Simulation summary

PBEsol predicts that Al6As5P (Cm) has a harmonic average of the effective mass of holes over crystal directions of 0.252 m0 and a mixing enthalpy with respect to F-43m AlP and F-43m AlAs of 2.538 meV/atom.